Calculated properties

Formula	Symmetry	System	Functional	Remark	Result
SrNi2F6	P-31m	substitutional Cu on the Ni site, 1 in every 6 substituted	DFT (PBEsol)	-	net spin moment of the cell 11 μB; largest spin moment on one atom 1.701 μB
BaAl2Sn2	I4/mmm	neutral vacancy on the Ba sublattice, 25-site supercell, all Δμ = 0 relative to the elemental phases	DFT (r2SCAN)	doubtful: it includes the strain energy of another functional's geometry	formation energy 2.77 eV
Zn7S4Te3	R3m	Se substituting for Te (site 1 of 3), 1 in 9	DFT (r2SCAN)	-	lattice constant a 4.022 Å; lattice constant c 68.92 Å; mean distance from the doped site to its 4 nearest neighbours 2.435 Å; change in volume per atom -1.204 %
Mg2NiBr6	C2/m	two-dimensional crystal, 1-layer slab	r2SCAN+rVV10	-	calculated band gap 2.13 eV
YTlSSe	P63mc	(11-20) surface, 10.1 Å film	DFT (r2SCAN)	-	surface energy 0.64 J/m2
SrZnOTe	P6_3mc	(11-20) surface plane, 4.2-Å-thick slab	hybrid DFT (HSE06)	-	electron affinity 1.97 eV
Hf4TaN4	I4/m	(001) surface, 9.1 Å film	hybrid DFT (HSE06)	-	density of states within about 0.2 eV of the Fermi level 0.219 states/eV per atom
Ru20CuRh11Pt8	P3m1	-	HISS	-	density of states within about 0.4 eV of the Fermi level 0.854 states/eV per atom
InSbSe2	R-3m	(11-20) surface plane, 10.4-Å-thick slab	TASK	-	work function 3.72 eV
Au2SiTe4	I-42m	(101) surface plane, 10.4-Å-thick slab	hybrid DFT (HSE06)	-	work function 5.21 eV
Sc5CoGa4	P4/mmm	(110) surface plane, 6.8-Å-thick slab	DFT (PBEsol)	-	surface energy 1.44 J/m2
V6WGe	Pm-3	neutral W-on-vanadium antisite, 32-site supercell, all Δμ = 0 relative to the elemental phases	DFT (r2SCAN)	-	formation energy 0.34 eV
Ti2CrMnO8	Cm	-	PET-OMat-S (machine-learned potential)	-	transverse speed of sound in a polycrystal 3.933 km/s; elastic Debye temperature 576.7 K
Ti4FeRh	P4/mmm	(101) surface plane, 8.6-Å-thick slab	r2SCAN+rVV10	doubtful: it includes the strain energy of another functional's geometry	surface energy 2.71 J/m2
Ti4TaC4	I4/m	neutral C self-interstitial, supercell size: 36 atoms	DFT (PBEsol)	-	density of states within about 0.4 eV of the Fermi level 0.303 states/eV per atom
Hf3ZrS2Se6	Cm	neutral Se vacancy (site 1 of 4), 36-atom cell	r2SCAN+D3(BJ)	-	mean outward shift of the defect site's first shell of neighbours 0.363 Å; largest shift of a host atom 0.366 Å
ScAlNb2O8	Cm	neutral vacancy on the Nb sublattice (5-fold site), 36-site supercell, all Δμ = 0 relative to the elemental phases	DFT (r2SCAN)	-	formation energy 17.80 eV
ZrCuGe	P4/nmm	(001) surface, 13.3 Å film	BEEF-vdW	-	work function 3.49 eV
TaRhZn2	P4mm	neutral vacancy on the Ta sublattice, 32-site supercell, all Δμ = 0 relative to the elemental phases	PET-MAD-S 1.6 (machine-learned potential)	-	formation energy 1.68 eV
HfRu2Si2	I4/mmm	(100) surface plane, 8.1-Å-thick slab	DFT (r2SCAN)	-	density of states within about 0.2 eV of the Fermi level 0.506 states/eV per atom
Na2LaSbTe4	P2/m	-	TASK	-	hole mass (harmonic mean over directions) 0.413 m_e
Ti5Ni3	P4/mmm	(110) surface plane, 6.3-Å-thick slab	DFT (PBEsol)	-	surface energy 2.09 J/m2
MgZn3O4	I4/mmm	neutral vacancy on the Mg sublattice, supercell size: 40 atoms	TM	doubtful	net spin moment of the cell 0.257 μB; largest spin moment on one atom 0.024 μB
BaSr4Ca	P4/mmm	-	PET-MAD-S 1.6 (machine-learned potential)	-	formation energy 0.01 eV/atom